Simulation summary

Within SevenNet-l3i5 (machine-learned potential), Rb3SbF6 (R3) (remark: without LO-TO splitting) is found to have a highest zone-center phonon of 426 cm-1.